{"formula": "amorphous SiO2 with 4.1 F per nm²", "case": "ligand transfer F* + HI → I* + HF, which hands I to a top Si atom (originally bonded to 3 O and 1 F), 1.45 nm² cell", "xc": "HSE06-D3(BJ)//r2SCAN+rVV10", "remark": "not checked against measurements; one patch of a glass that a learned potential made; the surface is metastable, as it has a lower form", "adsorption energy before reaction (negative if bound) [eV]": -0.39, "overall reaction energy, separated reactants to separated products [eV]": 0.63, "ΔE_rxn (separated reactants → adsorbed products, before desorption) [eV]": 0.46, "desorption energy (E_des) of the gas-phase product [eV]": 0.16}